Calculated properties

We ran r2SCAN ΔSCF on r2SCAN+rVV10 geometries on an N atom (in C8H21N2Si; bonded to H, C and Si, and to Ti of the surface; one of 2 alike) of reacted SiH2(NHtBu)2 (split into C8H21N2Si (on Si and Ti) and H (on Si)) on bare C54-phase TiSi2(001) (coverage = 0.64/nm2) (remark: not checked against measurements; the thin slab distorts; the surface is metastable, as it has a lower form; other products may be lower) and found that its core-level N 1s binding-energy shift (relative to N bonded to H, C and Si in gaseous SiH2(NHtBu)2, after adding the adsorbate-free surface's work function) is -0.68 eV, its initial-state part of the N 1s shift (relative to N bonded to H, C and Si in gaseous SiH2(NHtBu)2, after adding the adsorbate-free surface's work function) is 1.76 eV and its final-state (screening) part of the N 1s shift (relative to N bonded to H, C and Si in gaseous SiH2(NHtBu)2, after adding the adsorbate-free surface's work function) is -2.44 eV.